Calculated properties

HSE gives C on O's site with added F near the interface of amorphous SiO2 on amorphous InGaZnO4 (model 2) (3.7 Å into the amorphous InGaZnO4 from interface 1) (remark: one site in one model; one charge is only metastable; includes a wider rearrangement of the stack; an unsure charge correction; this method missed its lab check) a (+5/+4) charge transition level above the a-InGaZnO4 VBM of 4.80 eV.